Compound & Space group & System & Functional & Remark & Result \\
\hline
Cu$_{9}$Co$_{2}$Sb & P-3m1 & - & r2SCAN & not the ground state & spin polarization near the Fermi level -15.73 %; largest atomic spin magnetic moment 1.954 Bohr magnetons \\
CsPo (11-20) & P6$_{3}$/mmc & 6.2 Å film & r2SCAN+rVV10 & doubtful & work function Φ 1.89 eV \\
MoFeRhNi & I-4m2 & V$_{\mathrm{Fe}}^{0}$ defect, 36-atom cell, from the pure elements & MACE-MPA-0 (machine-learned potential) & - & defect formation energy 1.41 eV \\
Al$_{10}$As$_{8}$BiP & P-4 & - & MGGAC & - & electron effective mass m* 0.31 m₀ \\
rock-salt HfC & Fm-3m & Pd substituting for Hf, 6.25% Pd & PBEsol & - & electronic density of states near the Fermi level (within about 0.4 eV) 0.164 states/eV per atom \\
CoNi2InSb & P-6m2 & neutral In interstitial, 30-atom cell, from the pure elements & SCAN & doubtful: it includes the strain energy of another functional's geometry & defect formation energy 0.05 eV \\
Mg$_{2}$Pb$_{3}$S$_{5}$ & C2/m & V$_{\mathrm{Pb}}^{0}$ defect (site 2 of 2), 40-atom cell, from the pure elements & PBEsol & - & defect formation energy 1.96 eV \\
Y$_{2}$MnPt$_{3}$Si$_{4}$ & P-4m2 & V$_{\mathrm{Pt}}^{0}$ defect (4-fold site), 30-atom cell, from the pure elements & r2SCAN & - & defect formation energy 1.54 eV \\